gaseous InMe3(NH3), name: amminetrimethylindium
functional: ωB97M-V without VV10//ωB97X-D3(BJ)
net dipole moment: 4.11 D

gaseous SeH(iBu)
functional: PBE0-D3(BJ)
permanent electric dipole moment: 1.55 D
highest occupied molecular orbital eigenvalue, ε_HOMO: -6.44 eV
computed HOMO–LUMO gap: 6.08 eV
ZPE: 341.2 kJ/mol
standard-state entropy at 298 K: 361 J/(mol K)
ω of the strongest IR band (harmonic): 3112 cm⁻¹

gaseous CH3NCHC(CH2)OH
functional: PBE0-D3(BJ)
molecular dipole: 2.55 D
orbital energy of the HOMO, ε_HOMO: -6.78 eV
computed HOMO-LUMO gap: 5.52 eV
zero-point energy: 282.3 kJ/mol
Sm° (T = 298 K): 329 J/(mol K)

isolated system of one neutral molybdenum atom and one neutral iodine atom, positive sign corresponds to δ+ on I, lowest electronic state obtained
functional: scalar-relativistic r2SCAN
dipole at 2.4 Å internuclear separation: -3.34 D

isolated system of one neutral iron atom and one neutral ruthenium atom, positive sign corresponds to δ+ on Ru, lowest electronic state obtained
functional: scalar-relativistic r2SCAN
dipole at 2 Å internuclear separation: 0.10 D

an isolated pair of neutral Cl and Sb atoms, lowest electronic state found, positive if the Sb end is positive
functional: scalar-relativistic r2SCAN
dipole at 0.25 Å internuclear separation: 3.45 D
dipole at 0.3 Å internuclear separation: 4.64 D
dipole at 0.35 Å internuclear separation: -3.87 D
dipole at 0.4 Å internuclear separation: -3.45 D
dipole at 0.45 Å internuclear separation: -3.01 D
dipole at 0.5 Å internuclear separation: -3.41 D

isolated system of one neutral sodium atom and one neutral calcium atom, positive sign corresponds to δ+ on Ca, lowest electronic state obtained
functional: scalar-relativistic r2SCAN
dipole at 2.6 Å internuclear separation: -0.62 D
dipole at 2.8 Å internuclear separation: -0.89 D
dipole at 3 Å internuclear separation: -1.02 D
dipole at 3.25 Å internuclear separation: -1.10 D

isolated system of one neutral antimony atom and one neutral bismuth atom, positive sign corresponds to δ+ on Bi, lowest electronic state obtained
functional: scalar-relativistic r2SCAN
dipole at 1.5 Å internuclear separation: 0.12 D
dipole at 1.6 Å internuclear separation: 0.14 D
dipole at 1.8 Å internuclear separation: 0.22 D
dipole at 2 Å internuclear separation: 0.36 D
dipole at 2.2 Å internuclear separation: 0.51 D
dipole at 2.4 Å internuclear separation: 0.64 D

gaseous GaCl2(OMe), name: dichloro(methoxo)gallium
functional: ωB97M-V without VV10//ωB97X-D3(BJ)
net dipole moment: 1.54 D

isolated system of one neutral neon atom and one neutral copper atom, positive sign corresponds to δ+ on Cu, lowest electronic state obtained
functional: scalar-relativistic r2SCAN
dipole at 0.15 Å internuclear separation: -3.59 D
dipole at 0.2 Å internuclear separation: -3.10 D
dipole at 0.25 Å internuclear separation: -2.60 D
dipole at 0.3 Å internuclear separation: 1.08 D
dipole at 0.35 Å internuclear separation: 1.03 D
dipole at 0.4 Å internuclear separation: 1.25 D

gaseous [Ge(OiPr)2]2
functional: PBE0-D3(BJ)
permanent electric dipole moment: 0.00 D
highest occupied molecular orbital eigenvalue, ε_HOMO: -6.40 eV
computed HOMO–LUMO gap: 5.84 eV
ZPE: 1035.2 kJ/mol
standard-state entropy at 298 K: 699 J/(mol K)
ω of the strongest IR band (harmonic): 581 cm⁻¹

gaseous Zn(C2H5)F
functional: PBE0-D3(BJ)
molecular dipole: 3.00 D
orbital energy of the HOMO, ε_HOMO: -8.14 eV
computed HOMO-LUMO gap: 7.43 eV
zero-point energy: 175.4 kJ/mol
Sm° (T = 298 K): 320 J/(mol K)

gaseous Zn(dmamp)2, dmamp: 1-dimethylamino-2-methyl-2-propoxo
functional: PBE0-D3(BJ)
permanent electric dipole moment: 3.30 D
highest occupied molecular orbital eigenvalue, ε_HOMO: -6.11 eV
computed HOMO–LUMO gap: 5.77 eV
ZPE: 1050.3 kJ/mol
standard-state entropy at 298 K: 618 J/(mol K)
ω of the strongest IR band (harmonic): 2999 cm⁻¹

gaseous Fe(C8H18N)2 (C8H18N has SMILES CC(C)(C)[N-]C(C)(C)C), from the crystal with space group P212121, 4 formula units per primitive cell
functional: rev-vdW-DF2
permanent electric dipole moment (μ): 0.01 D
average Fe–N bond length: 1.872 Å

gaseous Zn(iPr-amd)(C2H5), iPr-amd: N,N'-diisopropylacetamidinate
functional: PBE0-D3(BJ)
molecular dipole: 2.68 D
orbital energy of the HOMO, ε_HOMO: -5.72 eV
computed HOMO-LUMO gap: 5.41 eV
zero-point energy: 809.0 kJ/mol
Sm° (T = 298 K): 576 J/(mol K)

gaseous Ti(C13H21)Cl3 (C13H21 has SMILES CCCC[c-]1c(C)c(C)c(C)c1C), from the crystal with space group Pbca, 8 formula units per primitive cell
functional: rev-vdW-DF2
permanent electric dipole moment (μ): 5.79 D
average Ti–Cl bond length: 2.237 Å
average Ti–C bond length: 2.372 Å

gaseous Al(OH)2
functional: PBE0-D3(BJ)
permanent electric dipole moment: 2.29 D
highest occupied molecular orbital eigenvalue, ε_HOMO: -5.98 eV
computed HOMO–LUMO gap: 3.40 eV
ZPE: 69.7 kJ/mol
standard-state entropy at 298 K: 281 J/(mol K)
ω of the strongest IR band (harmonic): 643 cm⁻¹

gaseous W(OiPr)5
functional: PBE0-D3(BJ)
permanent electric dipole moment: 1.29 D
highest occupied molecular orbital eigenvalue, ε_HOMO: -4.53 eV
computed HOMO–LUMO gap: 3.35 eV
ZPE: 1290.0 kJ/mol
standard-state entropy at 298 K: 799 J/(mol K)
ω of the strongest IR band (harmonic): 999 cm⁻¹

isolated system of one neutral argon atom and one neutral rhodium atom, positive sign corresponds to δ+ on Rh, lowest electronic state obtained
functional: scalar-relativistic r2SCAN
dipole at 1.2 Å internuclear separation: 1.43 D
dipole at 1.3 Å internuclear separation: 1.36 D
dipole at 1.4 Å internuclear separation: 1.17 D
dipole at 1.5 Å internuclear separation: 0.93 D
dipole at 1.6 Å internuclear separation: 0.70 D
dipole at 1.8 Å internuclear separation: 0.48 D

gaseous PS2, name: phosphorus disulfide
functional: ωB97M-V without VV10//ωB97X-D3(BJ)
net dipole moment: 0.35 D

gaseous WO(CH3O)(OH)Cl2
functional: ωB97X-D3(BJ)
net dipole moment: 3.28 D

isolated system of one neutral oxygen atom and one neutral antimony atom, positive sign corresponds to δ+ on Sb, lowest electronic state obtained
functional: scalar-relativistic r2SCAN
dipole at 0.2 Å internuclear separation: -1.99 D
dipole at 0.25 Å internuclear separation: -2.48 D
dipole at 0.3 Å internuclear separation: -2.88 D
dipole at 0.35 Å internuclear separation: -3.56 D
dipole at 0.4 Å internuclear separation: 1.79 D
dipole at 0.45 Å internuclear separation: 1.91 D

isolated system of one neutral nickel atom and one neutral molybdenum atom, positive sign corresponds to δ+ on Mo, lowest electronic state obtained
functional: scalar-relativistic r2SCAN
dipole at 2 Å internuclear separation: 1.30 D
dipole at 2.2 Å internuclear separation: 1.38 D

an isolated pair of neutral O and Ag atoms, lowest electronic state found, positive if the Ag end is positive
functional: scalar-relativistic r2SCAN
dipole at 0.5 Å internuclear separation: -1.55 D
dipole at 0.6 Å internuclear separation: -1.65 D
dipole at 0.7 Å internuclear separation: -2.19 D
dipole at 0.8 Å internuclear separation: -2.51 D
dipole at 0.9 Å internuclear separation: -2.40 D
dipole at 1 Å internuclear separation: -1.84 D